Calculated properties

crystal; case; theory; I 5p character of the excess-electron orbital in the fragmented anion [%]; ⟨r²⟩^(1/2) of the extra electron's orbital in the dissociated anion [Å]
gaseous NH2I; name: iodoamine; ωB97M-V//ωB97X-D3(BJ); 97; 1.6